{"compound": "m-hafnium(IV) oxide", "system": "complex of Sc on the Hf site and the O vacancy, charge +2, spin 1/2, on the O site with 3 Hf at a mean 2.08 Å, about C1 symmetry, nucleus: Hf with 7 O at 2.04 to 2.31 Å, 2.31 Å from the atom with the most spin", "method": "r²SCAN on HSE06 geometries", "remark": "the isotropic part lacks core polarization", "¹⁷⁷Hf Fermi contact hyperfine interaction [MHz]": -15.0, "¹⁷⁷Hf anisotropic hyperfine parameter b (A∥ = a + 2b) [MHz]": -0.48}